Q: What does OFR2 give for γ′-Ni<sub>4</sub>N (under biaxial strain of -1.6% in the (001) plane)?
A: The net magnetic moment is 0.26 μB per atom.